Within r2SCAN, SnPt2Sb (P-6m2) is found to have a field gradient Vzz (Pt) of -12.6 ×10²¹ V/m² and a field gradient's asymmetry (Pt) of 0.00.
Within r2SCAN, double perovskite IrLa2NaO6 is found to have a field gradient Vzz (Ir) of 24.5 ×10²¹ V/m², a field gradient's asymmetry (Ir) of 0.13, a quadrupole coupling size (Ir) of 483 MHz and a highest NQR line (Ir) of 242 MHz.
Within r2SCAN, AuRu6Nb5 (Immm) is found to have a field gradient Vzz (Au) of -6.20 ×10²¹ V/m², a field gradient's asymmetry (Au) of 0.89, a quadrupole coupling size (Au) of 81.9 MHz and a highest NQR line (Au) of 46.1 MHz.
Within r2SCAN, Al3Pt4Ca2Si (P-4m2) is found to have a field gradient Vzz (Si) of -1.04 ×10²¹ V/m².
Within r2SCAN, In2PdIrSr (P4/nmm) is found to have a field gradient Vzz (Ir) of -8.33 ×10²¹ V/m² and a field gradient's asymmetry (Ir) of 0.00.
Within r2SCAN, AuTi2O (Cmcm) is found to have a field gradient Vzz (Au) of 22.1 ×10²¹ V/m², a field gradient's asymmetry (Au) of 0.28, a quadrupole coupling size (Au) of 292 MHz and a highest NQR line (Au) of 148 MHz.
Sc7Au2Se2 (Imm2) was studied in r2SCAN, where its field gradient Vzz (Au) equals 21.7 ×10²¹ V/m², its field gradient's asymmetry (Au) equals 0.52, its quadrupole coupling size (Au) equals 287 MHz and its highest NQR line (Au) equals 150 MHz.
Ag2AuAlF6 (C2/m) was studied in r2SCAN, where its field gradient Vzz (Au) equals 11.7 ×10²¹ V/m², its field gradient's asymmetry (Au) equals 0.86, its quadrupole coupling size (Au) equals 155 MHz and its highest NQR line (Au) equals 86.6 MHz.
Os2BiO6 (C2/c) was studied in r2SCAN, where its field gradient Vzz (Os) equals 17.0 ×10²¹ V/m² and its field gradient's asymmetry (Os) equals 0.76.
IrSc3 (Cmcm) was studied in r2SCAN, where its field gradient Vzz (Ir) equals 20.8 ×10²¹ V/m², its field gradient's asymmetry (Ir) equals 0.06, its quadrupole coupling size (Ir) equals 411 MHz and its highest NQR line (Ir) equals 206 MHz.
Within r2SCAN, Ti2Rh5Au (Pbam) is found to have a field gradient Vzz (Au) of -6.63 ×10²¹ V/m² and a field gradient's asymmetry (Au) of 0.26.
Within r2SCAN+rVV10, HgGeSe (P3m1) is found to have a field gradient Vzz (Hg) of -2.60 ×10²¹ V/m², a field gradient's asymmetry (Hg) of 0.00, a quadrupole coupling size (Hg) of 24.3 MHz and a highest NQR line (Hg) of 12.2 MHz.
Within r2SCAN, AuFeHf2 (P4/mmm) is found to have a field gradient Vzz (Au) of -18.2 ×10²¹ V/m², a field gradient's asymmetry (Au) of 0.00, a quadrupole coupling size (Au) of 241 MHz and a highest NQR line (Au) of 121 MHz.
Within r2SCAN, InPt2Gd (P63/mmc) is found to have a field gradient Vzz (Pt) of -11.5 ×10²¹ V/m² and a field gradient's asymmetry (Pt) of 0.00.
Within r2SCAN, Ir2Zr2Ge (C2/c) is found to have a field gradient Vzz (Ir) of 29.1 ×10²¹ V/m² and a field gradient's asymmetry (Ir) of 0.80.
Within r2SCAN, Ga4Pt3IrSr2 (P-4m2) is found to have a field gradient Vzz (Ir) of 14.3 ×10²¹ V/m² and a field gradient's asymmetry (Ir) of 0.00.
Within r2SCAN, BaSr2CaPd (P4/mmm) is found to have a field gradient Vzz (Pd) of -0.79 ×10²¹ V/m², a field gradient's asymmetry (Pd) of 0.00, a quadrupole coupling size (Pd) of 12.6 MHz and a highest NQR line (Pd) of 3.77 MHz.
Ga5Au (C2/m) was studied in r2SCAN, where its field gradient Vzz (Au) equals 5.96 ×10²¹ V/m², its field gradient's asymmetry (Au) equals 0.35, its quadrupole coupling size (Au) equals 78.8 MHz and its highest NQR line (Au) equals 40.2 MHz.
ZnLa5Si2 (I4/mcm) was studied in r2SCAN, where its field gradient Vzz (Zn) equals 0.52 ×10²¹ V/m², its field gradient's asymmetry (Zn) equals 0.00, its quadrupole coupling size (Zn) equals 1.53 MHz and its highest NQR line (Zn) equals 0.460 MHz.
Within r2SCAN, Al3Au2Y2 (C2/m) is found to have a field gradient Vzz (Au) of 19.4 ×10²¹ V/m², a field gradient's asymmetry (Au) of 0.48, a quadrupole coupling size (Au) of 256 MHz and a highest NQR line (Au) of 133 MHz.
Within r2SCAN, SrRuIrSn2 (P4/nmm) is found to have a field gradient Vzz (Ir) of -5.78 ×10²¹ V/m², a field gradient's asymmetry (Ir) of 0.00, a quadrupole coupling size (Ir) of 114 MHz and a highest NQR line (Ir) of 57.0 MHz.
Within r2SCAN, IrNb2Ta (Ama2) is found to have a field gradient Vzz (Ir) of 2.07 ×10²¹ V/m² and a field gradient's asymmetry (Ir) of 0.61.
Within r2SCAN, AuAg2Y3 (P4/mmm) is found to have a field gradient Vzz (Au) of -4.34 ×10²¹ V/m², a field gradient's asymmetry (Au) of 0.00, a quadrupole coupling size (Au) of 57.4 MHz and a highest NQR line (Au) of 28.7 MHz.
AuZr4C2P (P-6m2) was studied in r2SCAN, where its field gradient Vzz (Au) equals -21.4 ×10²¹ V/m², its field gradient's asymmetry (Au) equals 0.00, its quadrupole coupling size (Au) equals 283 MHz, its highest NQR line (Au) equals 141 MHz and its field gradient Vzz (C) equals 0.08 ×10²¹ V/m².